DFT results

compound; symmetry; theory; remark; bulk over shear modulus; longitudinal sound speed [km/s]; transverse sound speed [km/s]; mean sound speed [km/s]; Debye temperature [K]; minimum lattice thermal conductivity [W/(m K)]
Fe₅Ni₆Ga; #71; DFT (r2SCAN); metallic, and in good metals electrons carry most of the heat; 2.32; 5.83; 3.05; 3.41; 452; 1.3
CsPd₂F₅; #74; DFT (r2SCAN); -; 3.06; 3.27; 1.56; 1.75; 202; 0.53
Pr₅Ru₃Al₂; #199; DFT (r2SCAN); metallic, and in good metals electrons carry most of the heat; 2.49; 4.05; 2.07; 2.32; 238; 0.54
AuInSe₂; #84; r²SCAN+rVV10; -; 2.61; 1.95; 0.98; 1.10; 105; 0.22
NiPtCu; #44; DFT (r2SCAN); metallic, and in good metals electrons carry most of the heat; 2.79; 4.57; 2.25; 2.53; 322; 0.93
Sr₂Pd₃AuGe₄; #115; DFT (r2SCAN); metallic, and in good metals electrons carry most of the heat; 2.98; 4.04; 1.94; 2.18; 239; 0.60
PdPt₇Bi₂As₂; #139; DFT (r2SCAN); metallic, and in good metals electrons carry most of the heat; 3.26; 3.72; 1.74; 1.96; 216; 0.55
Ti₅Zn₂Sn; #139; DFT (r2SCAN); metallic, and in good metals electrons carry most of the heat; 1.93; 5.67; 3.14; 3.50; 407; 1.0
Ti₂NbRh₃; #123; DFT (r2SCAN); metallic, and in good metals electrons carry most of the heat; 3.65; 5.66; 2.53; 2.86; 345; 0.98
Ti6C2ON3; C2/m; DFT (r2SCAN); metallic, and in good metals electrons carry most of the heat; 1.38; 10.0; 6.07; 6.70; 934; 2.7
YSc₅In₄; #123; DFT (r2SCAN); metallic, and in good metals electrons carry most of the heat; 2.34; 4.33; 2.26; 2.53; 262; 0.60
BiB₄O₆(OH)₃; #2; r²SCAN+rVV10; -; 1.71; 4.49; 2.57; 2.86; 395; 1.2
CsTh₂(PO₄)₃; #15; DFT (r2SCAN); -; 2.09; 5.25; 2.84; 3.16; 392; 1.0
Sr₄GaAl₃; #25; DFT (r2SCAN); metallic, and in good metals electrons carry most of the heat; 1.76; 4.15; 2.36; 2.63; 243; 0.48
SnSbTe₃; #11; r²SCAN+rVV10; metallic, and in good metals electrons carry most of the heat; 3.01; 2.77; 1.33; 1.49; 139; 0.30
SrPtZn₂; #62; DFT (r2SCAN); metallic, and in good metals electrons carry most of the heat; 2.94; 3.69; 1.79; 2.01; 219; 0.54
V₆MnSi; #200; DFT (r2SCAN); metallic, and in good metals electrons carry most of the heat; 1.63; 7.06; 4.10; 4.55; 579; 1.5
Mg₂OS; #59; DFT (r2SCAN); -; 1.57; 8.00; 4.70; 5.21; 646; 1.7
La₇Ir₄Pd; #8; DFT (r2SCAN); metallic, and in good metals electrons carry most of the heat; 3.56; 3.01; 1.36; 1.53; 150; 0.34
CuVO₄; #74; r²SCAN+rVV10; -; 2.15; 6.08; 3.26; 3.64; 493; 1.5
Ca₆Co(CN₂)₂N₃; #18; DFT (r2SCAN); -; 2.04; 5.86; 3.19; 3.56; 433; 1.1
Cs₂LiLuCl₆; #225; r²SCAN+rVV10; -; 1.77; 3.44; 1.95; 2.17; 214; 0.45
CaPtGeSi; #63; DFT (r2SCAN); metallic, and in good metals electrons carry most of the heat; 2.70; 4.47; 2.23; 2.50; 277; 0.69
MgZrPd₂Bi₂; #122; DFT (r2SCAN); metallic, and in good metals electrons carry most of the heat; 2.48; 3.98; 2.04; 2.29; 241; 0.56
Ta₅NbMo₆; #71; DFT (r2SCAN); metallic, and in good metals electrons carry most of the heat; 3.00; 5.13; 2.46; 2.77; 323; 0.86
Ba₂GaBiAs; #11; r²SCAN+rVV10; metallic, and in good metals electrons carry most of the heat; 1.94; 2.63; 1.46; 1.62; 147; 0.29
Sr₃Pd₂P₃; #63; DFT (r2SCAN); metallic, and in good metals electrons carry most of the heat; 1.71; 4.83; 2.76; 3.07; 323; 0.72
LaAu₄ZnAl₂; #166; DFT (r2SCAN); metallic, and in good metals electrons carry most of the heat; 3.03; 3.69; 1.77; 1.99; 221; 0.56
FeInAlF₆; #5; r²SCAN+U; -; 4.13; 3.90; 1.67; 1.89; 224; 0.64
Y₅RhIn₄; #123; DFT (r2SCAN); metallic, and in good metals electrons carry most of the heat; 2.40; 4.00; 2.07; 2.32; 236; 0.53
CaYZnIn; #216; DFT (r2SCAN); metallic, and in good metals electrons carry most of the heat; 1.53; 4.34; 2.56; 2.84; 287; 0.61
Pd₄Au₃Sn₂; #12; DFT (r2SCAN); metallic, and in good metals electrons carry most of the heat; 4.49; 3.76; 1.56; 1.76; 204; 0.58